{"compound": "Rb2TiO3", "space_group": "Cmcm", "system": "no spin", "method": "r²SCAN", "density [g/cm³]": 3.53, "cohesive energy [eV/atom]": 5.05}